{"formula": "Li4Tl3GaSe8", "sg": "R3m", "xc": "PET-OMAD-S (machine-learned potential)", "remark": "without LO-TO splitting", "highest zone-center phonon [cm-1]": 408}
{"formula": "disilicon dinitride oxide", "sg": "Cmc21", "case": "(010) biaxial strain, ε∥ = -3.6%, ε⊥ = 0", "xc": "PET-OMAD-S+D3(BJ) (machine-learned potential)", "remark": "without LO-TO splitting", "highest zone-center phonon [cm-1]": 1078}
{"formula": "ordered Hf0.5Zr0.5Se2", "sg": "I-4m2", "case": "under 3 GPa pressure", "xc": "MACE-MPA-0 (machine-learned potential)", "remark": "without LO-TO splitting", "highest zone-center phonon [cm-1]": 155}
{"formula": "CdPb2I6", "sg": "P3m1", "xc": "DFT-LDA", "remark": "without LO-TO splitting", "highest zone-center phonon [cm-1]": 141}